First-principles data

Crystal, Space group, Case, Method, Remark, Result, expt.
monoclinic tantalum niobium hafnium carbide Ta₂Nb₂HfC₅, "C2/m, No. 12", -, LDA, -, density of states N(E) averaged over approximately EF ± 0.4 eV 0.292 states/eV per atom, -
tetragonal hafnium telluride Hf₃Te, "I4̄, No. 82", "(110) face, 7.9 Å film", HSE06, doubtful: it includes the strain energy of another functional's geometry, surface formation energy 1.22 J m-2, -
FeVO4, I-4m2, "neutral V-on-Fe antisite, 24-atom cell", PBEsol, "doubtful: the moment doesn't fit the electron count, so bands are partly filled on this k-mesh", calculated maximum gap around the Fermi energy 0.964 eV; calculated energy separation between the highest filled and lowest empty states 0.000 eV, "undoped FeVO4 (phase I, P-1): band gap = 2.1 eV"
monoclinic AuCsTe₂Se, "C2/c, No. 15", "(110) face, 11.6 Å film", PBEsol, -, ionization potential 3.95 eV, -
trigonal Sn₃ZrS₅Te₃, "P3m1, No. 156", "Br_S (site 1 of 5), 1 in 15", r2SCAN+SOC, doubtful: it includes the strain energy of another functional's geometry, energy of substitution -0.32 eV, -
Pd4Au3In2, C2/m, -, HSEsol, -, calculated band gap 0.00 eV, -
cubic magnesium platinum arsenide MgPtAs, "F4̄3m, No. 216", "Mg_Pt⁰, 48-atom cell", r2SCAN, -, density of states N(E) averaged over approximately EF ± 0.4 eV 0.395 states/eV per atom, -
hexagonal CsMnBr₃ (caesium manganese bromide), "P6₃/mmc, No. 194", "Va_Cs⁰, 30-atom cell", r2SCAN+rVV10, not the ground state, net spin magnetisation per cell 29 μ_B; largest on-site spin moment 4.496 μ_B, -
hexagonal barium manganese nitride Ba₃MnN₃, "P6₃/m, No. 176", "(0001) face, 5.4 Å film", r2SCAN+rVV10, -, density of states N(E) averaged over approximately EF ± 0.2 eV 0.495 states/eV per atom; spin polarization ratio near the Fermi energy 97.25 %; largest on-site spin moment 0.457 μ_B, -
trigonal Hf₃S₃Se₂Te, "P3m1, No. 156", "Sb_Te, 1 in 4", rMS-RPBEl, doubtful: it includes the strain energy of another functional's geometry, energy of substitution 1.27 eV, -
YScN2, C2, "neutral N vacancy (site 1 of 3), 36-atom cell, from the pure elements", r2SCAN+D3(BJ)-ATM, -, E_f 3.93 eV, -
beta-V₂BaP₄O₁₄, -, "Sn_V, 1 in 4", BEEF-vdW, -, calculated maximum gap around the Fermi energy 2.951 eV; calculated energy separation between the highest filled and lowest empty states 0.000 eV, -